At the rev-vdW-DF2 level, an ordered monolayer of the silanetriol C6H8O3Si (O-H* + R-Si(OH)3 → O-Si(OH)2R* + H2O, R = phenyl) on hydroxylated α-Al2O3(0001), with 15.3 bridging OH per nm² (5.11 molecules per nm², 2 per cell) (remark: the silanes aren't cross-linked) shows a mean number of bonds to the surface of 1 per molecule and a mean bond length from the molecule's Si to the surface's O of 1.65 Å.

According to rev-vdW-DF2, an ordered monolayer of the carboxylic acid C7H6O2 (R-COOH → RCOO* + ½ H2, R = phenyl) on bare Cu(100) surface (4.51 molecules per nm², 2 per cell) has a mean number of bonds to the surface of 3 per molecule and a mean bond length from the molecule's O to the surface's Cu of 2.08 Å.